formula & space group & case & functional & remark & result \\
\hline
Ba2NbPbO6 & P4/mmm & - & DFT-LDA & - & density of states within about 0.2 eV of the Fermi energy 0.083 states/eV per atom \\
orthorhombic IrNiGe2 & Pmn2_1 & - & DFT-LDA & - & density of states within about 0.2 eV of the Fermi energy 0.190 states/eV per atom \\
tetragonal Ca2CdZnS4 & P4/mmm & - & PW91 & doubtful & density of states within about 0.2 eV of the Fermi energy 0.057 states/eV per atom \\
rhombohedral PbZnSiS4 & R3m & (0001) biaxial strain, ε = -1% & PBE+D3(BJ) & - & density of states within about 0.2 eV of the Fermi energy 0.241 states/eV per atom; E_strain 1.790 meV atom⁻¹; mean in-plane stress (negative in compression) -1.236 GPa \\
Fe & Fm-3m & - & DFT-LDA & doubtful & density of states within about 0.2 eV of the Fermi energy 1.603 states/eV per atom; Fermi-surface average of vF 3.804 10⁵ m/s \\
hexagonal HfOsSi & P-62m & uniaxially strained by +2.4% along [11-20] & DFT (PBEsol) & doubtful: the average over energy may be far from the value at the Fermi level itself, and can even change the other way & density of states within about 0.2 eV of the Fermi energy 0.449 states/eV per atom \\
rhombohedral PdSnSb2 & R3m & +2.25% shear, axes [11-20] and [1-100] & LAK & - & density of states within about 0.2 eV of the Fermi energy 0.367 states/eV per atom; Fermi-surface average of vF 7.482 10⁵ m/s \\
ZrTaNb2N4 & P-6m2 & -1.5% uniaxial strain along [0001] & DFT (PBEsol) & - & density of states within about 0.2 eV of the Fermi energy 0.233 states/eV per atom; E_strain 4.742 meV atom⁻¹; uniaxial tensile stress (negative in compression) -8.993 GPa \\
tetragonal TiHfCN & P4/mmm & (001) biaxial strain, ε = +1% & DFT-LDA & - & density of states within about 0.2 eV of the Fermi energy 0.282 states/eV per atom; Fermi-surface average of vF 6.851 10⁵ m/s; E_strain 4.596 meV atom⁻¹; mean in-plane stress (negative in compression) 6.984 GPa \\
rhombohedral RuNiSi4 & R-3m & at 3 gigapascals & PW91 & - & density of states within about 0.2 eV of the Fermi energy 0.344 states/eV per atom \\
AlIn & P-6m2 & - & r2SCAN meta-GGA & - & density of states within about 0.2 eV of the Fermi energy 0.425 states/eV per atom \\
monoclinic MoReS2Se2 & Cm & (100) biaxial strain, ε = +1.6% & PBE+D3(BJ) & - & density of states within about 0.2 eV of the Fermi energy 0.469 states/eV per atom; E_strain 4.978 meV atom⁻¹; mean in-plane stress (negative in compression) 2.620 GPa \\
GeS & P63mc & - & rev-vdW-DF2 & - & density of states within about 0.2 eV of the Fermi energy 0.071 states/eV per atom \\
hexagonal TaMoSe4 & P-6m2 & uniaxially strained by +2.4% along [1-100] & optB88-vdW & - & density of states within about 0.2 eV of the Fermi energy 0.439 states/eV per atom \\
rhombohedral Si2CGe & R3m & - & DFT (PBE) & - & density of states within about 0.2 eV of the Fermi energy 0.167 states/eV per atom \\
trigonal TiMoN2 & P-3m1 & - & r2SCAN+rVV10 & doubtful & density of states within about 0.2 eV of the Fermi energy 0.278 states/eV per atom \\
rhombohedral ReSSe & R3m & - & DFT-LDA & - & density of states within about 0.2 eV of the Fermi energy 0.688 states/eV per atom; Fermi-surface average of vF 3.494 10⁵ m/s \\
WNbO4 & Cmmm & -1% uniaxial strain along [010] & SCAN & - & density of states within about 0.2 eV of the Fermi energy 0.464 states/eV per atom \\
trigonal SiC & P3m1 & at 2 gigapascals & r2SCAN meta-GGA & - & density of states within about 0.2 eV of the Fermi energy 0.168 states/eV per atom \\
tetragonal Ta3Hf2C5 & I4/mmm & at the lattice parameters of Ta3Ti2C5 & r2SCAN meta-GGA & - & density of states within about 0.2 eV of the Fermi energy 0.245 states/eV per atom \\
hexagonal IrAgGa6 & P-6m2 & - & SCAN & - & density of states within about 0.2 eV of the Fermi energy 0.362 states/eV per atom \\
trigonal Ti2CrN3 & P-3m1 & - & DFT-LDA & - & density of states within about 0.2 eV of the Fermi energy 0.597 states/eV per atom; spin polarization P close to the Fermi level 28.00 %; largest local magnetic moment (spin contribution) 1.978 μ_B \\
tetragonal Ti2PtAg & P4/mmm & - & DFT (PBE) & - & density of states within about 0.2 eV of the Fermi energy 1.229 states/eV per atom \\
trigonal AuCuSn2 & P-3m1 & (0001) biaxial strain, ε = +0.8% & DFT (PBE) & - & density of states within about 0.2 eV of the Fermi energy 0.343 states/eV per atom; Fermi-surface average of vF 10.98 10⁵ m/s; E_strain 1.099 meV atom⁻¹; mean in-plane stress (negative in compression) 1.064 GPa \\